First-principles data

Q: What does DFT-r2SCAN give for monoclinic Fe5Co intermetallic (C2/m, #12)?
A: The avg. Bader charge (Fe) is 0.05 e and the avg. Bader charge (Co) is -0.26 e.

Q: What does DFT-r2SCAN give for orthorhombic VPd4Ag intermetallic (Pmmm, #47)?
A: The avg. Bader charge (V) is 1.17 e, the avg. Bader charge (Pd) is -0.32 e and the avg. Bader charge (Ag) is 0.12 e.

Q: What does r2SCAN+rVV10 give for CsTlPuSe3 (P21/m)?
A: The avg. Bader charge (Cs) is 0.78 e, the avg. Bader charge (Tl) is 0.48 e, the avg. Bader charge (Pu) is 1.81 e and the avg. Bader charge (Se) is -1.02 e.

Task: estimate the r2SCAN+rVV10 result for monoclinic C14H14CoO7 (C2/c, #15).
Answer: avg. Bader charge (Co) 1.43 e, avg. Bader charge (H) 0.32 e, avg. Bader charge (C) 0.22 e and avg. Bader charge (O) -1.28 e